Calculated properties

r2SCAN+rVV10 run on orthorhombic MgGe2Te3 (Immm) finished: me* along c = 0.15 m₀, electron effective mass along [100] = 0.23 m₀, electron effective mass along b = 0.36 m₀
DFT-r2SCAN run on orthorhombic Pd3Au2Ga8 intermetallic (Cmmm) finished: small-sphere absorption in water over the 400–700 nm range = 13 μm²/μm³, small-sphere absorption in water over the 700–1350 nm range = 3.7 μm²/μm³